Simulation summary

FeZnSb2 (P-3m1)
functional: r2SCAN meta-GGA
small-sphere absorption in water over the 400–700 nm range: 12 μm²/μm³
small-sphere absorption in water over the 700–1350 nm range: 4.1 μm²/μm³

Fe8Pt (I4/mmm)
functional: r2SCAN meta-GGA
shear modulus G: 71.8 GPa
tensile modulus: 191 GPa
negative ratio of transverse to axial strain: 0.33
density: 9.67 g cm⁻³
incompressibility K: 191 GPa
universal anisotropy index A^U: 1.6

VFe9Al2 (P4/mmm)
functional: r2SCAN meta-GGA
L*: 83
CIE a*: 1
CIE 1976 b* coordinate: 3
CIELAB chroma: 3

Y3Ni4Al2 (C2/m)
functional: r2SCAN meta-GGA
shear modulus G: 37.0 GPa
tensile modulus: 98.9 GPa
negative ratio of transverse to axial strain: 0.34
density: 5.72 g cm⁻³
incompressibility K: 99.6 GPa
universal anisotropy index A^U: 0.63

VRhPt2 (Ama2)
functional: r2SCAN meta-GGA
abs(m_spin) on V (SOC): 0.85 μ_B
abs(m_spin) on Rh (SOC): 0.42 μ_B
abs(m_spin) on Pt (SOC): 0.13 μ_B
total spin magnetization with SOC: 0.25 μB per formula unit

La2Pd2Ga (P4/mbm)
functional: r2SCAN meta-GGA
plasma frequency ωp: 3.57 eV
RMS Fermi velocity: 4.26 ×10⁵ m/s
ρ·λ: 17.8 ×10⁻¹⁶ Ω m²
plasma frequency along the direction where it is lowest: 3.43 eV
maximum Drude plasma frequency: 3.84 eV
ρ0λ along the best axis: 16.6 ×10⁻¹⁶ Ω m²

Li2ScPuTe4 (P2/m)
functional: r²SCAN+rVV10
nearest-neighbour Li–Te distance: 2.95 Å
nearest-neighbour Sc–Te distance: 2.95 Å
nearest-neighbour Pu–Te distance: 3.10 Å

Sc6Co2Ag (Immm)
functional: r2SCAN meta-GGA
average volume of scandium atoms by Bader partitioning: 14.8 Å³
average volume of cobalt atoms by Bader partitioning: 26.4 Å³
average volume of silver atoms by Bader partitioning: 35.9 Å³

Ca6InGa (I4/mmm)
functional: r2SCAN meta-GGA
shear modulus G: 16.4 GPa
tensile modulus: 40.2 GPa
negative ratio of transverse to axial strain: 0.23
density: 2.55 g cm⁻³
incompressibility K: 24.6 GPa
universal anisotropy index A^U: 0.81

RbNpPo2 (R-3m)
functional: r²SCAN+rVV10 shifted to the HSE06 gap
zero-frequency electronic refractive index: 2.67
optical dielectric constant: 7.12
index of refraction at 589 nm: 3.07
birefringence Δn at long wavelengths: 0.383
birefringence at 589 nm: 0.594
threshold energy for direct absorption of 1 per micrometer: 1.65 eV

Ca3MnN3 (P6_3/m)
functional: HSE06 hybrid DFT
calculated lowest direct bandgap: 1.43 eV

BaGa2Si2O8 (C2/c)
functional: HSE06 hybrid DFT
calculated lowest direct bandgap: 6.01 eV
bandgap calculated with spin–orbit coupling (SOC): 6.00 eV

Ba2YAg5S6 (C2/m)
functional: r2SCAN meta-GGA
EFG Vzz (Ba): 2.64 ×10²¹ V/m²
Ba quadrupolar asymmetry parameter ηQ: 0.28
Ba NQCC (absolute value): 15.1 MHz
highest Ba NQR frequency: 7.63 MHz
EFG Vzz (Y): 2.72 ×10²¹ V/m²
Y quadrupolar asymmetry parameter ηQ: 0.43

Nb2(PO4)3 (Pbcn)
functional: r2SCAN meta-GGA
magnetic polarization J: 0.049 T
spin polarization P at the Fermi energy: 100 %

ScZrP (P-62m)
functional: r2SCAN meta-GGA
absorptive part of the interband relative permittivity at 0.5 eV: 28
absorptive part of the interband relative permittivity at 0.75 eV: 19
absorptive part of the interband relative permittivity at 1 eV: 15
absorptive part of the interband relative permittivity at 1.25 eV: 19
absorptive part of the interband relative permittivity at 1.5 eV: 21
absorptive part of the interband relative permittivity at 2 eV: 31

molybdenum (Pm-3n)
functional: r2SCAN meta-GGA
smallest molybdenum–molybdenum separation d_min: 2.51 Å

Na4MgIn3 (P-4m2)
functional: r2SCAN meta-GGA
formation energy from the elements: -0.19 eV per atom

Zr2Pt9Al (P4/mmm)
functional: r2SCAN meta-GGA
4d orbital population per Zr atom (occupied states): 2.9
barycentre of the filled part of the Zr 4d band referenced to the Fermi energy: -3.86 eV
5d orbital population per Pt atom (occupied states): 9.0
barycentre of the filled part of the Pt 5d band referenced to the Fermi energy: -3.67 eV
3p orbital population per Al atom (occupied states): 2.1
barycentre of the filled part of the Al 3p band referenced to the Fermi energy: -5.06 eV

Ga2Ge2O7 (C2/m)
functional: r2SCAN meta-GGA
electron m* (∥ a): 0.28 m_0
effective mass of electrons along the ab-plane normal: 0.29 m_0
electron effective mass along [010]: 0.30 m_0

tin(II) sulfide (P2_12_12_1)
functional: r²SCAN+rVV10
calculated VBM–CBM gap: 1.49 eV
lab value: SnS (Pnma): band gap 1.1 eV

Sc3S2 (R-3c)
functional: r2SCAN meta-GGA
average volume of scandium atoms by Bader partitioning: 15.1 Å³
average volume of sulfur atoms by Bader partitioning: 27.1 Å³

Ba2Pt4Zn3Ge (P-4m2)
functional: r2SCAN meta-GGA
ħω_p (intraband, unscreened): 4.21 eV
lowest unscreened intraband plasma energy over electric-field directions: 1.97 eV
lowest plasmon energy: 11.77 eV
negative of the ratio of the real to the imaginary part of the permittivity at 633 nm: 0.47
solar-weighted absorptance of an optically thick sample: 40 %
daylight transmittance of a 10 nm film: 34 %

Y3IrO6 (R-3)
functional: r2SCAN meta-GGA
EFG Vzz (Y): 4.85 ×10²¹ V/m²
Y quadrupolar asymmetry parameter ηQ: 0.94

Cr2CoIr (P4/mmm)
functional: r2SCAN meta-GGA
Co NQCC (absolute value): 44.4 MHz
highest Co NQR frequency: 9.47 MHz

Ce7FeBr12 (R-3)
functional: r²SCAN+rVV10
formation energy from the elements: -1.76 eV per atom

C8H22CeCl3O3 (P-1)
functional: r²SCAN+rVV10
average Ce Bader charge: 2.19 e
average H Bader charge: 0.13 e
average C Bader charge: 0.11 e
average O Bader charge: -1.21 e
average Cl Bader charge: -0.73 e

TaBS (P-3m1)
functional: r²SCAN+rVV10
orbital-resolved DOS at EF for Ta 5d (eV⁻¹ per Ta atom): 0.33
orbital-resolved DOS at EF for B 2p (eV⁻¹ per B atom): 0.043
orbital-resolved DOS at EF for S 3p (eV⁻¹ per S atom): 0.076

La4SnSbN (Cmcm)
functional: r²SCAN+rVV10
EFG Vzz (Sn): -3.04 ×10²¹ V/m²
Sn quadrupolar asymmetry parameter ηQ: 0.94
EFG Vzz (Sb): 4.95 ×10²¹ V/m²
Sb quadrupolar asymmetry parameter ηQ: 0.59
Sb NQCC (absolute value): 65.0 MHz
highest Sb NQR frequency: 18.4 MHz

Ba2CeTiO6 (C2/m)
functional: r2SCAN meta-GGA
average volume per atom: 14.9 A^3/atom

Fe7Ir (I4/mmm)
functional: r2SCAN meta-GGA
3d orbital population per Fe atom (occupied states): 6.7
barycentre of the filled part of the Fe 3d band referenced to the Fermi energy: -2.46 eV
5d orbital population per Ir atom (occupied states): 8.1
barycentre of the filled part of the Ir 5d band referenced to the Fermi energy: -3.27 eV

Fr2BePo2 (Ibam)
functional: r²SCAN+rVV10
average volume per atom: 43.5 A^3/atom

Ca3NiGe3 (C2/m)
functional: r2SCAN meta-GGA
interband ε2 averaged over 800–2500 nm: 13